r²SCAN+U predicts that K3Mo4O12 (R-3) (remark: the magnetic order is undecided) has a maximum local magnetic moment of 1.69 μ_B, a μ0M of 0.11 T and a FM stabilisation energy against the most favourable competing order of 0.0 meV per magnetic atom.